## Hf₂ZrTiO₈ (Cmm2), +2.4% biaxial strain in the (001) plane
r2SCAN results
softest optical mode frequency at q = 0 (negative if unstable): 43.14 1/cm
one-third of the trace of the high-frequency dielectric tensor: 4.980
orientationally averaged refractive index in the long-wavelength limit: 2.232